First-principles data

At the r2SCAN level, the neutral Ge vacancy (VGe) in YRhGe (Pnma, #62) (24-atom host supercell) shows a mean density of states in a window of roughly ±0.4 eV centred on E_F of 0.537 states/eV per atom.